{"formula": "gas-phase dissociation Se(NH2)(NHtBu)⁻ → Se(NHtBu)⁻ + NH2", "xc": "ωB97M-V//ωB97X-D3(BJ)", "remark": "not checked against measurements; the ion is at best metastable", "energy of dissociation at 0 K [eV]": 0.65}
{"formula": "Rh_6 cluster on α-cristobalite SiO2(101) (4.9 NH2/nm²)", "case": "lowest-energy structure found, unreacted with the surface", "xc": "rev-vdW-DF2", "remark": "the same calculation in r2SCAN+rVV10 missed its lab check; may include a change of the surface itself; the surface is metastable, as it has a lower form", "per-atom dissociation energy of the supported cluster into isolated adatoms [eV]": 1.15, "energy to remove one atom from the cluster as an isolated adatom [eV]": 1.49, "excess energy per atom relative to the bulk metal [eV]": 2.49, "average energy per atom needed to remove all atoms of the cluster from the surface to vacuum as free atoms [eV]": 3.62}